{"formula": "Al2CdSe2Te2", "sg": "P1, No. 1", "xc": "PW91", "remark": "doubtful: it includes the strain energy of another functional's geometry", "energy relative to the C2 ordering with 67% unlike pairs [meV atom⁻¹]": 38.77}
{"formula": "GeSiS2Se2", "sg": "P1", "case": "P1 order with 67% unlike pairs", "xc": "PET-OMAD-S (machine-learned potential)", "energy relative to the C2 ordering with 67% unlike pairs [meV atom⁻¹]": -0.034}